* monoclinic Y(SeH)$_{2}$Br (space group P2$_{1}$/m, #11): DFT (r2SCAN) mass density 4.10 g/cc, formation energy ΔE$_{cp}$ relative to the most competing phases 29 meV atom⁻¹, cohesion energy 3.60 eV per atom